formula; space group; system; theory; slab thickness between the outermost non-H nuclei [Å]; closest contact distance among atoms other than hydrogen [Å]
SiSn; P-3m1; (10-10) surface, 7.3 Å film, hydrogen-capped; HSE06 hybrid DFT; 6.067; 2.334
Si; -; (311) facet, 16.4 Å slab, dangling bonds saturated with H; HSE06 hybrid DFT; 15.12; 2.344
monoclinic ordered Ge0.8Si0.2; C2/m, #12; (100) facet, 17.2 Å slab, dangling bonds saturated with H; r2SCAN meta-GGA; 16.00; 2.349